Computed values

La₃AgSnS₇ (P6₃) was studied in r2SCAN, for one domain at 0 K, where its size of the longitudinal piezoelectric coefficient d along c equals 30.2 pC/N.
Within PBEsol, for one domain at 0 K, SrCdZnO₃ (Cc) is found to have a size of the longitudinal piezoelectric coefficient d along c of 71.4 pC/N.
Rb₃TbF₆ (P2₁/c) was studied in a symmetry test for piezoelectricity, where its size of the longitudinal piezoelectric coefficient d along c equals 0.0 pC/N, its largest coupling of a longitudinal thickness vibration equals 0.0 %, its largest longitudinal piezoelectric strain coefficient equals 0.0 pC/N, its largest longitudinal piezoelectric stress coefficient equals 0.00 C/m², its largest transverse coefficient e31,f of a clamped film equals 0.00 C/m² and its largest longitudinal piezoelectric voltage coefficient equals 0 mV m/N.
NaMgCoH6 (F-43m) was studied in PBEsol, for one domain at 0 K, where its size of the longitudinal piezoelectric coefficient d along c equals 0.0 pC/N.
NaHoTi₂O₆ (Pbcm) was studied in a symmetry test for piezoelectricity, where its size of the longitudinal piezoelectric coefficient d along c equals 0.0 pC/N, its largest coupling of a longitudinal thickness vibration equals 0.0 %, its largest longitudinal piezoelectric strain coefficient equals 0.0 pC/N, its largest longitudinal piezoelectric stress coefficient equals 0.00 C/m², its largest transverse coefficient e31,f of a clamped film equals 0.00 C/m² and its largest longitudinal piezoelectric voltage coefficient equals 0 mV m/N.
ordered Zr₀.₅Ti₀.₅O₂ (Pnc2) was studied in r2SCAN, for one domain at 0 K, where its size of the longitudinal piezoelectric coefficient d along c equals 16.0 pC/N.
BaCaOsH₆ (F-43m) was studied in r2SCAN, for one domain at 0 K, where its size of the longitudinal piezoelectric coefficient d along c equals 0.0 pC/N.
FrV₃O₆(TeO₃)₂ (P6₃) was studied in r2SCAN, for one domain at 0 K, where its size of the longitudinal piezoelectric coefficient d along c equals 1.1 pC/N.